Computed values

Within r2SCAN, Mg at the Si position complexed with F at the C position (Mg(Si)–F(C)) in 4H-silicon carbide (4H polytype, charge +1, Cs symmetry, atom: the defect's F, with 3 Si and 1 Mg as neighbours) (remark: may depend on the cell's size and k-points) is found to have a highest single-atom vibrational wavenumber with all other atoms frozen of 331 cm^-1, an Einstein wavenumber along the intermediate principal axis (all other atoms fixed) of 242 cm^-1 and a lowest principal Einstein frequency of the atom with the rest of the lattice held fixed of 209 cm^-1. Si at the B position complexed with C at the B position (Si(B)–C(B)) in h-boron nitride (at the measured lattice, charge 0, C1 symmetry, atom: the defect's C, with 3 N as neighbours) was studied in r2SCAN, where its highest single-atom vibrational wavenumber with all other atoms frozen equals 1268 cm^-1, its Einstein wavenumber along the intermediate principal axis (all other atoms fixed) equals 1148 cm^-1 and its lowest principal Einstein frequency of the atom with the rest of the lattice held fixed equals 650 cm^-1.